Computed values

breakdown of Al(CH3)3Br already adsorbed on tungsten (110) into Al(CH3)2Br* and CH3*; rev-vdW-DF2 (remark: this method missed its lab check; a bond is so stretched that an adsorbate may be little more than its pieces; a reactant or product has no intact minimum); activation barrier relative to the adsorbed reactant: 0.03 eV